The Be-Si pair (Be_B–Si_B) in h-boron nitride (P63/mmc) (at the measured lattice, charge +1, spin 1/2, about C1 symmetry, nucleus: B with 3 N at 1.42 to 1.46 Å, 1.46 Å from the atom with the most spin) was studied in hybrid DFT (HSE06), where its e²qQ/h for ¹¹B equals 3.70 MHz, its asymmetry parameter η equals 0.16, its net unpaired spin inside the atomic Voronoi polyhedron equals -0.014 electrons, its atomic s spin population ρ_s (PAW sphere) equals -0.004 electrons and its integrated p spin density inside the atomic PAW sphere equals -0.019 electrons.